formula & case & method & remark & Eb (positive = bound) vs. 2 isolated interstitial H atoms 4.0 Å into a-SiO₂, EF at the VBM of a-HfO₂ [eV] \\
\hline
O-deficient site (V_O) with 2 H added, close to the a-HfO₂/a-SiO₂ interface & 0.3 Å into the a-HfO₂ from interface 1 & r²SCAN & one site in one model; a lower structure may be missing; the passivant doesn't stay bonded at the defect; a nearby site is lower; a lower state of another sort isn't counted; an unsure charge correction; not checked against measurements & 0.31 \\